A neutral interstitial H atom (H_i) in Ba5Pd2Sn in Fmmm (32-atom cell) was studied in HSEsol (remark: doubtful), where its theoretical gap between filled and empty levels equals 0.124 eV and its net spin moment of the cell equals 1 μB.

Br2CoH4O2 in C2/m was studied in HSE06 hybrid DFT, where its theoretical gap between filled and empty levels equals 4.021 eV and its largest spin moment on one atom equals 2.619 μB.

The (100) surface plane of Al3As5BGa in Imm2 (7.7 Å film) was studied in rMS-RPBEl (remark: doubtful: it includes the strain energy of another functional's geometry), where its surface energy equals 0.61 J/m2.

The (010) surface plane of HfMn2O8W in Cmmm (3.5 Å film) was studied in r2SCAN meta-GGA (remark: not the ground state), where its largest spin moment on one atom equals 3.432 μB.